Simulation summary

rutile-phase TiO$_2$, (111) layer, -1% equibiaxial strain, C2/m monodomain, rutile aristotype axes a ≤ b, constant-strain conditions at 0 K / r²SCAN+rVV10 with PBEsol's Born charges and ε∞ (remark: this method missed its lab check; undoped rutile TiO2 comes out much too soft) / effective out-of-plane k value over ±1 MV/cm: 247 / out-of-plane induced polarization at 1 MV/cm: 21.76 μC/cm² / stored energy density at an out-of-plane field of 1 MV/cm: 8.97 J/cm³
ZrCp(NMe2)3 adsorbed on bare amorphous InGaZnO4, intact molecule, surface coverage 0.86 nm^-2 / r²SCAN+rVV10 (remark: one small patch, and a learned potential made the glass; at best metastable, as a reacted form is lower in r2SCAN+rVV10) / shortest bond length between an Zr atom of the adsorbate and an O atom of the surface: 2.12 Å / shortest bond length between an N atom of the adsorbate and an Zn atom of the surface: 2.06 Å / shortest bond length between an N atom of the adsorbate and an Ga atom of the surface: 1.99 Å / largest Δd(Zr-N) on adsorption: 0.320 Å / largest Δd(Zr-C) on adsorption: -0.071 Å / largest Δd(C-N) on adsorption: 0.037 Å
Zr$_5$Al$_3$ intermetallic (space group I4/mcm, tetragonal) / RPBE//rev-vdW-DF2 (remark: only collinear orders in a small cell were searched) / net magnetic moment per f.u.: 1.72 Bohr magnetons / maximum on-site magnetic moment: 0.36 Bohr magnetons
gaseous SiF2Cl2 / PBE0-D3(BJ) / Si-F bond distance, center to ligand: 1.570 Å / Si-Cl bond distance, center to ligand: 2.007 Å / q(Si) of the central atom, IAO: 1.66 e / q(Si) of the central atom from Bader analysis: 3.17 e